DFT results

Crystal	System	Theory	Remark	s-orbital spin population in the atom's PAW sphere [electrons]	p-electron spin moment of the atom within its PAW sphere [electrons]	l = 2 spin population in the atom's PAW augmentation sphere [electrons]
amorphous InGaZnO4	In atom (neighbours O at 2.05, 2.11, 2.11, 2.21 and 2.38 Å; nearest metal Ga at 3.02 Å; 2.8 Å from the defect) at an O vacancy holding one H (charge 0; as H on metal; the missing O was bonded to 3 In and 1 Zn; nearest metals In at 2.1 Å, Zn at 2.3 Å, In at 2.5 Å, In at 2.8 Å and Ga at 3.0 Å)	HSE06 on r²SCAN geometries	a learned potential made the glass; this form is never the stable one in HSE06	0.005	0.003	0.000